formula; symmetry; system; theory; remark; result
CsRbLi4Cl6; C2/m; -; PET-OMAD-S (machine-learned potential); -; volume 23.1 Å³ per atom
Si5Sn; Imm2; -; GGA-PBEsol; -; volume 22.1 Å³ per atom
CdSn5S6; Cmm2; -; rev-vdW-DF2; doubtful: the gap is so narrow that the bands may be crossed or inverted; calculated smallest direct gap 0.423 eV
PbPdRuZn; P4mm; +1.6% (001) biaxial strain, out-of-plane dimension fixed; GGA-PBEsol; without LO-TO splitting; highest zone-center phonon frequency 176 cm⁻¹